First-principles data

HgI2 on antimonene by HSE06 with r2SCAN's spin-orbit shift → computed energy gap of antimonene 1.47 eV, computed energy gap of HgI₂ 2.56 eV
WSeTe/MoSeS vdW heterojunction by HSE06 with r2SCAN's spin-orbit shift → computed energy gap of MoSeS 1.94 eV, computed energy gap of WSeTe 1.49 eV
TeO₂/MoTe₂ vdW heterojunction by HSE06 with r2SCAN's spin-orbit shift → computed energy gap of MoTe₂ 1.37 eV, computed energy gap of TeO₂ 3.67 eV
arsenene/HfNCl vdW heterojunction by HSE06 with r2SCAN's spin-orbit shift → computed energy gap of HfNCl 3.37 eV, computed energy gap of arsenene 2.12 eV
Cu₂WS₄/WSe₂ vdW heterojunction by HSE06 with r2SCAN's spin-orbit shift → computed energy gap of WSe₂ 1.72 eV, computed energy gap of Cu₂WS₄ 2.48 eV
CaFI/WTeS vdW heterojunction by HSE06 with r2SCAN's spin-orbit shift → computed energy gap of WTeS 1.65 eV, computed energy gap of CaFI 5.25 eV
ZnPS₃/MoS₂ vdW heterojunction by HSE06 with r2SCAN's spin-orbit shift → computed energy gap of MoS₂ 2.07 eV, computed energy gap of ZnPS₃ 3.43 eV
CaFI/MoSeS vdW heterojunction by HSE06 with r2SCAN's spin-orbit shift → computed energy gap of MoSeS 1.94 eV, computed energy gap of CaFI 5.25 eV